{"formula": "N2/Mo(321)", "xc": "rev-vdW-DF2", "remark": "this method missed its lab check on binding energies", "Gibbs free energy change on adsorption (harmonic) at 200 °C and 10 Pa [eV]": -0.70, "Gibbs free energy change on adsorption (harmonic) at 300 °C and 10 Pa [eV]": -0.45, "Gibbs free energy change on adsorption (harmonic) at 400 °C and 10 Pa [eV]": -0.20}